Computed values

Crystal  Symmetry  System  Method  Remark  Result
WMoAl₁₀  P312  neutral missing Al atom (site 5 of 5), calculated in a cell of 36 atoms  PBEsol  -  DOS within ~0.4 eV of EF 0.283 states/eV per atom
ZrTa5C6  P-3m1  neutral C vacancy (site 1 of 3), 48-atom cell  r2SCAN  -  DOS within ~0.4 eV of EF 0.281 states/eV per atom
rock-salt YSe  Fm-3m  -  r2SCAN  -  DOS within ~0.4 eV of EF 0.498 states/eV per atom
GaBSb₂  P3m1  -  PBEsol  -  DOS within ~0.4 eV of EF 0.129 states/eV per atom
rock-salt HfC  Fm3̄m  substitutional vanadium impurity at the Hf site, 1 of 16 replaced  TPSS  -  DOS within ~0.4 eV of EF 0.184 states/eV per atom
SrAg₂Si₂  I4/mmm  neutral interstitial Si, calculated in a cell of 25 atoms  PBE  -  DOS within ~0.4 eV of EF 0.253 states/eV per atom
Co₃Au  Pm3̄m  -  PBE  -  DOS within ~0.4 eV of EF 1.139 states/eV per atom; spin polarisation near the Fermi level -74.70 %; G_VRH 91.11 GPa; Young's modulus (Voigt–Reuss–Hill average) 233.9 GPa; maximum phonon frequency at Γ (simulation cell) 223.1 1/cm; maximum local spin moment 1.754 μB
Sc3LaN  Pm-3m  -  LDA  -  DOS within ~0.4 eV of EF 1.098 states/eV per atom
CuSn₃O₄  -  2D form  PBE+D3  -  DOS within ~0.4 eV of EF 0.246 states/eV per atom
WMoSi4  Cmmm  neutral Mo vacancy, 36-atom cell  r2SCAN  -  DOS within ~0.4 eV of EF 0.103 states/eV per atom
HfPt₂Se₃Te₃  P3m1  -  r2SCAN+rVV10  doubtful: the average over energy may be far from the value at the Fermi level itself, and can even change the other way  DOS within ~0.4 eV of EF 0.224 states/eV per atom
Sn₂S₂TeSe  P3m1  neutral missing Sn atom (site 4 of 4), calculated in a cell of 36 atoms  PBE+D3(BJ)  -  DOS within ~0.4 eV of EF 0.200 states/eV per atom